formula, space group, functional, result
A15 Mo3Ge, Pm-3n, DFT-PBEsol, ω_log 22.8 meV; London penetration depth λ_L in the clean limit 42 nm; intrinsic coherence length ξ_0 541 nm; spread of SC gap Δ(k) over the FS 38 %; product λ⟨ω²⟩ of EPC constant and mean square phonon frequency 268 meV²
Sc3GeN2, P6_3/mmc, DFT-PBEsol, ω_log 15.2 meV; product λ⟨ω²⟩ of EPC constant and mean square phonon frequency 215 meV²
Nb4InC2, Cmcm, DFT-PBEsol, ω_log 21.0 meV; London penetration depth λ_L in the clean limit 72 nm; intrinsic coherence length ξ_0 178 nm; spread of SC gap Δ(k) over the FS 56 %; product λ⟨ω²⟩ of EPC constant and mean square phonon frequency 511 meV²
fcc lanthanum, Fm-3m, DFT-PBEsol, ω_log 6.5 meV; London penetration depth λ_L in the clean limit 62 nm; intrinsic coherence length ξ_0 9 nm; spread of SC gap Δ(k) over the FS 11 %; product λ⟨ω²⟩ of EPC constant and mean square phonon frequency 122 meV²
Nb3Mo3Al2, R32, DFT-PBEsol, ω_log 18.5 meV; London penetration depth λ_L in the clean limit 86 nm; intrinsic coherence length ξ_0 21 nm; spread of SC gap Δ(k) over the FS 58 %; product λ⟨ω²⟩ of EPC constant and mean square phonon frequency 347 meV²
Sc3Mg2Pd3, P6_3/mcm, DFT-PBEsol, ω_log 11.7 meV; London penetration depth λ_L in the clean limit 85 nm; intrinsic coherence length ξ_0 167 nm; spread of SC gap Δ(k) over the FS 84 %; product λ⟨ω²⟩ of EPC constant and mean square phonon frequency 136 meV²
Ba3Pd6In5, Immm, DFT-PBEsol, ω_log 7.9 meV; London penetration depth λ_L in the clean limit 66 nm; intrinsic coherence length ξ_0 1004 nm; product λ⟨ω²⟩ of EPC constant and mean square phonon frequency 49 meV²
LaMoGe3, P6_3/mmc, DFT-PBEsol, ω_log 12.5 meV; London penetration depth λ_L in the clean limit 83 nm; intrinsic coherence length ξ_0 1329 nm; product λ⟨ω²⟩ of EPC constant and mean square phonon frequency 108 meV²
Y5AsS4, I4/m, DFT-PBEsol, ω_log 16.9 meV; London penetration depth λ_L in the clean limit 41 nm; intrinsic coherence length ξ_0 845 nm; spread of SC gap Δ(k) over the FS 56 %; product λ⟨ω²⟩ of EPC constant and mean square phonon frequency 193 meV²
Pt, Fm-3m, DFT-r2SCAN, ω_log 9.6 meV; r2SCAN London penetration depth λ_L in the clean limit 28 nm; clean-limit coherence length (r2SCAN) 240 nm; r2SCAN superconducting gap anisotropy on the Fermi surface 66 %; r2SCAN-calculated λ × mean-squared phonon energy 82 meV²
beta-strontium disilicide, I4_1/amd, DFT-PBEsol, ω_log 20.6 meV; London penetration depth λ_L in the clean limit 64 nm; intrinsic coherence length ξ_0 4001 nm; product λ⟨ω²⟩ of EPC constant and mean square phonon frequency 239 meV²